Calculated properties

r²SCAN+rVV10 with HSE06 band edges gives trigonal Te(101̄0) on monoclinic Pb₂O₃(101̄) a valence offset (film less substrate) of 1.81 eV and a conduction offset (film less substrate) of 0.24 eV.
r²SCAN+rVV10 with dielectric-dependent hybrid r²SCAN band edges predicts that tetragonal CuGaSe₂(110) on cubic CuCl(110) (remark: this method missed its lab check) has a valence offset (film less substrate) of 0.93 eV and a conduction offset (film less substrate) of -0.79 eV.
r²SCAN+rVV10 gives cubic CdS(100) on tetragonal ZnSnAs₂(100), lattice match 2 (remark: not checked against measurements) a valence offset (film less substrate) of -1.01 eV and a conduction offset (film less substrate) of 0.22 eV.
r²SCAN+rVV10 predicts that cubic AlAs(110) on cubic Si(110) has a valence offset (film less substrate) of -0.58 eV.